First-principles data

compound, system, functional, remark, minimum Al–O bond length [angstrom], maximum Al–O bond length [angstrom]
pristine surface of amorphous Al2O3, "surface Al atom (bonded to 4 O; 2.4 Å below the adsorbate-free surface's top heavy atom) beside reacted SiCl4 (split into Cl2Si (on O) and 2 × Cl (on Al)), adsorption density 0.90 nm⁻²", r2SCAN+rVV10, "one small patch, and a learned potential made the glass; other products may be lower", 1.74, 1.81